crystal	system	functional	remark	binding energy of the solute–V_Nb pair at neighbouring sites (positive = bound) [eV]
Nb-site Sn in amorphous Ni60Nb40	mean over sites	r2SCAN meta-GGA	not checked against measurements; a learned potential made the glass; only 1 site gave a value; sites were chosen for an easy hop of the host's atom	-0.05